Computed values

Task: estimate the r2SCAN result for interstitial C at the Σ5 (210)[001] symmetric tilt grain boundary in CsCl-type NiAl (most stable site, one solute atom per 0.73 nm²).
Answer: nearest Ni neighbour distance from the C solute 2.03 Å, nearest Al neighbour distance from the C solute 2.12 Å, Bader charge of the C solute -1.83 e and atomic volume of the C solute (Voronoi) 7.7 Å^3

Task: estimate the r2SCAN result for interstitial C at the metastable form of the coincidence interface of NiAl(110) with N-terminated wurtzite AlN(000-1) (most stable site, one solute atom per 0.93 nm², matched at 8:11 surface cells, rotated by 12.4°, AlN strained by 3.7% and -2.7%) (remark: an idealized interface, with no sites tried inside the AlN; the clean interface may be only metastable).
Answer: nearest Ni neighbour distance from the C solute 1.79 Å, nearest Al neighbour distance from the C solute 2.08 Å, Bader charge of the C solute -1.19 e and atomic volume of the C solute (Voronoi) 9.5 Å^3